First-principles data

r²SCAN gives an In atom (bonded to 5 O and 1 H; to 6 O without the defect; 2.03 Å from the defect) at interstitial H (charge -1; as H on metal; nearest metals In at 1.9 Å, In at 2.0 Å, Zn at 2.7 Å, In at 2.9 Å and In at 3.5 Å) in a-InZnO (In:Zn = 5:1) (remark: not checked against measurements; a learned potential made the glass; usually not the lowest form at this charge; includes a lasting rearrangement of the glass; without the cell's charged background, about 0.2 eV higher per unit of positive charge; with the core hole its sign may differ) an initial-state In 1s core-level binding energy shift relative to the In average in the defect-free film of -0.46 eV and an In 1s binding energy shift in the initial-state approximation, relative to the same atom without the defect of -0.10 eV.
r²SCAN gives an In atom (bonded to 6 O; 3.30 Å from the defect) at an O vacancy holding two H (charge +2; as one H on metal and a hydroxyl; the missing O was bonded to 2 In and 2 Zn; nearest metals Zn at 1.9 Å, In at 2.4 Å, Zn at 2.7 Å, In at 2.7 Å and Zn at 3.1 Å) in amorphous In-Zn oxide (In:Zn = 1:2) (remark: not checked against measurements; a learned potential made the glass; without the cell's charged background, about 0.2 eV higher per unit of positive charge; with the core hole its sign may differ) an initial-state In 1s core-level binding energy shift relative to the In average in the defect-free film of -0.17 eV and an In 1s binding energy shift in the initial-state approximation, relative to the same atom without the defect of 0.09 eV.
r²SCAN predicts that an In atom (bonded to 5 O; 2.45 Å from the defect) at interstitial H (charge +1; as a hydroxyl; nearest metals Zn at 2.3 Å, In at 2.4 Å, In at 2.6 Å, In at 2.7 Å and In at 3.5 Å) in amorphous indium gallium zinc oxide with an atomic ratio of In:Ga:Zn = 3:2:1 (remark: not checked against measurements; a learned potential made the glass; without the cell's charged background, about 0.2 eV higher per unit of positive charge; with the core hole its sign may differ) has an initial-state In 1s core-level binding energy shift relative to the In average in the defect-free film of 0.04 eV and an In 1s binding energy shift in the initial-state approximation, relative to the same atom without the defect of 0.44 eV.
r²SCAN gives an In atom (bonded to 6 O; 2.82 Å from the defect) at interstitial H (charge +1; as a hydroxyl; nearest metals In at 2.4 Å, In at 2.4 Å, In at 2.8 Å, In at 2.9 Å and In at 2.9 Å) in a-InGaO (In:Ga = 3:1) (remark: not checked against measurements; a learned potential made the glass; without the cell's charged background, about 0.2 eV higher per unit of positive charge; with the core hole its sign may differ) an initial-state In 1s core-level binding energy shift relative to the In average in the defect-free film of 0.27 eV and an In 1s binding energy shift in the initial-state approximation, relative to the same atom without the defect of 0.34 eV.
r²SCAN predicts that an In atom (bonded to 6 O; 3.68 Å from the defect) at an O vacancy (charge 0; the missing O was bonded to 1 In, 1 Ga and 2 Zn; nearest metals Ga at 1.6 Å, In at 1.6 Å, Zn at 2.7 Å, Zn at 2.9 Å and Ga at 3.1 Å) in amorphous indium gallium zinc oxide with an atomic ratio of In:Ga:Zn = 1:1:2 (remark: not checked against measurements; a learned potential made the glass; with the core hole its sign may differ) has an initial-state In 1s core-level binding energy shift relative to the In average in the defect-free film of -0.14 eV and an In 1s binding energy shift in the initial-state approximation, relative to the same atom without the defect of 0.08 eV.
r²SCAN gives an In atom (bonded to 6 O; 2.46 Å from the defect) at interstitial H (charge -1; as a hydroxyl; nearest metals In at 2.5 Å, In at 2.5 Å, Zn at 2.5 Å, In at 2.8 Å and In at 3.0 Å) in amorphous In-Ga-Zn oxide (In:Ga:Zn = 4:1:1) (remark: not checked against measurements; a learned potential made the glass; metals trap two of the electrons, and in HSE06 such forms are almost never as stable as charge +1; includes a lasting rearrangement of the glass; without the cell's charged background, about 0.2 eV higher per unit of positive charge; with the core hole its sign may differ) an initial-state In 1s core-level binding energy shift relative to the In average in the defect-free film of 0.37 eV and an In 1s binding energy shift in the initial-state approximation, relative to the same atom without the defect of 0.31 eV.
r²SCAN gives an In atom (with a share of the trapped electrons; neighbours O at 2.09, 2.09, 2.14 and 2.63 Å; nearest metal In at 2.88 Å; 2.19 Å from the defect) at an O vacancy (charge 0; the missing O was bonded to 4 In; nearest metals In at 1.7 Å, In at 2.2 Å, In at 2.3 Å, In at 2.6 Å and In at 3.8 Å) in glassy In<sub>2</sub>O<sub>3</sub> (remark: not checked against measurements; a learned potential made the glass; it may ionize in a larger cell; includes a lasting rearrangement of the glass; with the core hole its sign may differ) an initial-state In 1s core-level binding energy shift relative to the In average in the defect-free film of 0.57 eV and an In 1s binding energy shift in the initial-state approximation, relative to the same atom without the defect of 0.60 eV.
r²SCAN predicts that an In atom (bonded to 6 O; 3.56 Å from the defect) at an O vacancy holding one H (charge -1; as H on metal; the missing O was bonded to 1 Ga and 2 Zn; nearest metals Zn at 1.4 Å, Ga at 1.8 Å, Zn at 2.0 Å, Zn at 3.4 Å and In at 3.6 Å) in amorphous indium gallium zinc oxide with an atomic ratio of In:Ga:Zn = 1:1:4 (remark: not checked against measurements; a learned potential made the glass; it may ionize in a larger cell; metals trap two of the electrons, and in HSE06 such forms are almost never as stable as charge +1; without the cell's charged background, about 0.2 eV higher per unit of positive charge; with the core hole its sign may differ) has an initial-state In 1s core-level binding energy shift relative to the In average in the defect-free film of -0.17 eV and an In 1s binding energy shift in the initial-state approximation, relative to the same atom without the defect of -0.19 eV.
r²SCAN gives an In atom (neighbours O at 2.10, 2.14, 2.17, 2.25 and 2.33 Å; H at 1.90 Å; nearest metal In at 3.05 Å; 1.9 Å from the defect) at interstitial H (charge -1; as H on metal; nearest metals In at 1.9 Å, In at 2.0 Å, Zn at 2.3 Å, Zn at 2.8 Å and In at 3.2 Å) in amorphous indium gallium zinc oxide with an atomic ratio of In:Ga:Zn = 3:1:2 (remark: not checked against measurements; a learned potential made the glass; usually not the lowest form at this charge; without the cell's charged background, about 0.2 eV higher per unit of positive charge; with the core hole its sign may differ) an initial-state In 1s core-level binding energy shift relative to the In average in the defect-free film of 0.13 eV and an In 1s binding energy shift in the initial-state approximation, relative to the same atom without the defect of -0.12 eV.
r²SCAN predicts that an In atom (bonded to 4 O and 1 H; to 6 O without the defect; 1.94 Å from the defect) at an O vacancy with one H 2.2 Å away (charge -1; as H on metal; the missing O was bonded to 1 In and 2 Ga; the metals nearest to the vacant site are Ga at 1.0 Å, Ga at 1.8 Å, In at 2.7 Å, In at 3.0 Å and Zn at 3.4 Å) in amorphous indium gallium zinc oxide with an atomic ratio of In:Ga:Zn = 2:1:1 (remark: not checked against measurements; a learned potential made the glass; metals trap two of the electrons, and in HSE06 such forms are almost never as stable as charge +1; without the cell's charged background, about 0.2 eV higher per unit of positive charge; with the core hole its sign may differ) has an initial-state In 1s core-level binding energy shift relative to the In average in the defect-free film of 0.22 eV and an In 1s binding energy shift in the initial-state approximation, relative to the same atom without the defect of 0.13 eV.
r²SCAN gives an In atom (bonded to 6 O; 3.04 Å from the defect) at interstitial H (charge +1; as a hydroxyl; nearest metals Ga at 2.4 Å, In at 2.6 Å, In at 2.7 Å, Zn at 2.8 Å and In at 3.0 Å) in amorphous indium gallium zinc oxide with an atomic ratio of In:Ga:Zn = 3:1:1 (remark: not checked against measurements; a learned potential made the glass; without the cell's charged background, about 0.2 eV higher per unit of positive charge; with the core hole its sign may differ) an initial-state In 1s core-level binding energy shift relative to the In average in the defect-free film of 0.47 eV and an In 1s binding energy shift in the initial-state approximation, relative to the same atom without the defect of 0.17 eV.
r²SCAN predicts that an In atom (bonded to 5 O; 3.14 Å from the defect) at an O vacancy (charge +2; the missing O was bonded to 1 In and 2 Ga; nearest metals Ga at 2.2 Å, In at 2.2 Å, Ga at 2.8 Å, Zn at 3.0 Å and In at 3.1 Å) in amorphous indium gallium zinc oxide with an atomic ratio of In:Ga:Zn = 2:3:1 (remark: not checked against measurements; a learned potential made the glass; without the cell's charged background, about 0.2 eV higher per unit of positive charge; with the core hole its sign may differ) has an initial-state In 1s core-level binding energy shift relative to the In average in the defect-free film of 0.25 eV and an In 1s binding energy shift in the initial-state approximation, relative to the same atom without the defect of -0.03 eV.
r²SCAN predicts that an In atom (with a share of the trapped electrons; neighbours O at 2.14, 2.21, 2.25, 2.35 and 2.48 Å; nearest metal In at 2.84 Å; 2.5 Å from the defect) at interstitial H (charge -1; as a hydroxyl; nearest metals In at 2.5 Å, In at 2.5 Å, Zn at 2.5 Å, In at 2.6 Å and In at 2.7 Å) in amorphous In-Ga-Zn oxide (In:Ga:Zn = 5:1:3) (remark: not checked against measurements; a learned potential made the glass; it may ionize in a larger cell; metals trap two of the electrons, and in HSE06 such forms are almost never as stable as charge +1; includes a lasting rearrangement of the glass; without the cell's charged background, about 0.2 eV higher per unit of positive charge; with the core hole its sign may differ) has an initial-state In 1s core-level binding energy shift relative to the In average in the defect-free film of 0.05 eV and an In 1s binding energy shift in the initial-state approximation, relative to the same atom without the defect of -0.03 eV.
r²SCAN predicts that an In atom (with a share of the trapped electrons; neighbours O at 2.09, 2.13 and 2.19 Å; nearest metal Zn at 2.59 Å; 1.83 Å from the defect) at an O vacancy (charge 0; the missing O was bonded to 2 In, 1 Ga and 1 Zn; nearest metals In at 1.8 Å, Zn at 1.9 Å, In at 2.3 Å, Zn at 3.2 Å and Ga at 3.2 Å) in amorphous indium gallium zinc oxide with an atomic ratio of In:Ga:Zn = 1:3:2 (remark: not checked against measurements; a learned potential made the glass; includes a lasting rearrangement of the glass; with the core hole its sign may differ) has an initial-state In 1s core-level binding energy shift relative to the In average in the defect-free film of -0.04 eV and an In 1s binding energy shift in the initial-state approximation, relative to the same atom without the defect of 0.27 eV.